First-principles data

one carbon atom introduced into the amorphous MoN structure, lowest-energy site, averaged over cells
functional: r²SCAN
remark: a most stable site has a host atom moved to another place, and a lower one may have been missed; a learned potential made the glass
C–host nearest-neighbor distance: 2.05 Å
CN(C): 5.7

one carbon atom introduced into the amorphous Ti42C17N41 structure, lowest-energy site, averaged over cells
functional: r²SCAN
remark: a most stable site has a host atom moved to another place, and a lower one may have been missed; a learned potential made the glass
C–host nearest-neighbor distance: 1.35 Å
CN(C): 5